DFT results

According to r2SCAN+SOC, In1 Mg1 Zr2 in #139 has an average DOS within approximately ±0.4 eV of the Fermi level of 0.845 states/eV per atom.

According to HSE06 hybrid DFT, Zn on the Al site (Zn<sub>Al</sub>) in Al1 Ti2 W1 in #123 (1 out of 8) has an average DOS within approximately ±0.4 eV of the Fermi level of 0.453 states/eV per atom.

At the vdW-DF level, Cl substituting for Te (next to 6 Te) in PbTe3 in P4/nmm (1 in 24) shows an average DOS within approximately ±0.4 eV of the Fermi level of 0.446 states/eV per atom.

According to DFT (PBEsol), Ag on the In site (Ag<sub>In</sub>) (11-fold site) in In3 Pd2 in #164 (1 out of 27) has an average DOS within approximately ±0.4 eV of the Fermi level of 0.270 states/eV per atom.

At the r2SCAN+SOC level, a neutral P vacancy defect (Vac<sub>P</sub>) (site 1 of 2) in In5 N3 P2 in #160 (30-atom supercell) shows an average DOS within approximately ±0.4 eV of the Fermi level of 0.128 states/eV per atom.

According to GAM, Hf on the Ti site (Hf<sub>Ti</sub>) in Nb2 Pt1 Ti1 in #131 (1 out of 8) has an average DOS within approximately ±0.4 eV of the Fermi level of 0.959 states/eV per atom.

According to DFT (PBEsol), a neutral Se vacancy defect (Vac<sub>Se</sub>) (5-fold site) in Sc6 Se8 Zr1 in #139 (30-atom supercell) has an average DOS within approximately ±0.4 eV of the Fermi level of 0.536 states/eV per atom.

According to optPBE-vdW, a neutral Fe vacancy defect (Vac<sub>Fe</sub>) in Co2 Fe1 Pt1 in #99 (32-atom supercell) has an average DOS within approximately ±0.4 eV of the Fermi level of 1.079 states/eV per atom, a spin polarization near E<sub>F</sub> of -49.35 %, a M<sub>tot</sub> per cell of 47.7 μ_B and a maximum atom-resolved spin moment of 2.742 μ_B.

At the DFT-LDA level, a neutral As vacancy defect (Vac<sub>As</sub>) (site 2 of 2) in As6 La5 Y1 in #12 (36-atom supercell) shows an average DOS within approximately ±0.4 eV of the Fermi level of 0.265 states/eV per atom.

At the HSEsol level, In on the Nb site (In<sub>Nb</sub>) in Cs2 F5 Nb1 O1 Rb1 in #107 (1 out of 4) (remark: doubtful: a missing or small moment may come from starting with too little spin, or none) shows an average DOS within approximately ±0.4 eV of the Fermi level of 0.210 states/eV per atom.

At the r2SCAN meta-GGA level, Pt substituting for Pd (4-fold site) in Pd2Si in P31m (1 in 18) shows an average DOS within approximately ±0.4 eV of the Fermi level of 0.214 states/eV per atom.

At the r2SCAN+rVV10 level, In substituting for Al (next to 4 Al and 12 Fe) in ScFe8Al3 in P3m1 (1 in 9) shows an average DOS within approximately ±0.4 eV of the Fermi level of 0.661 states/eV per atom, a spin polarization near E<sub>F</sub> of -30.75 %, a M<sub>tot</sub> per cell of 54.7 μ_B and a maximum atom-resolved spin moment of 2.569 μ_B.